With r2SCAN, we obtain for Ta8Nb4Si4C15P (space group P3m1) a lattice constant a of 6.606 Å and a lattice constant c of 11.44 Å.
Calculations on HfTe (space group P4/nmm) with r²SCAN+rVV10 yield a density of states within about 0.4 eV of the Fermi level of 0.595 states/eV per atom, a shear modulus (Hill average) of 37.24 GPa, a Young's modulus (Hill average) of 90.98 GPa, an elastic constant C11 of 158.6 GPa, an elastic constant C12 of 88.61 GPa and an elastic constant C13 of 24.09 GPa.
With r2SCAN, we obtain for a neutral Cu monovacancy in LaRhCuZn (space group R3m) (supercell size: 32 atoms) a mean outward shift of the defect site's first shell of neighbours of -0.015 Å and a largest shift of a host atom of 0.228 Å.
Calculations on P on the S site (site 1 of 7) in Mg2Zn6S7Se (space group Pm) (1/14 substitution) with PET-OMat-S (machine-learned potential) yield a substitution energy of 2.16 eV.
With LDA, we obtain for S substituting for N (next to 1 Mg and 3 Sc) in MgSc6SnN8 (space group P-42m) (1 in 16) a calculated widest gap near the Fermi level of 1.455 eV and a calculated gap between filled and empty levels of 0.000 eV.
Calculations on the (100) BaZnInGa2 surface (space group Imm2) (film thickness 11.3 Å) with mBEEF (remark: doubtful) yield a density of states within about 0.2 eV of the Fermi level of 0.434 states/eV per atom.
With PBEsol, we obtain for the (11-20) MoNi2Si3 surface (space group R3m) (film thickness 3.7 Å) a surface energy of 1.93 J/m2.
With PBEsol, we obtain for Si on the B site in SrInB2O6 (space group R-3) (1/8 substitution) a substitution energy of -1.86 eV.